DFT results

Formula, Theory, Dissociation energy of the complex back to reactants [kJ mol⁻¹], Insertion barrier ΔE‡ [kJ mol⁻¹], Energy of reaction [kJ mol⁻¹]
AlH + H3Si–NH2 insertion reaction, CCSD(T) at the basis limit, 36.23, 28.93, -169.51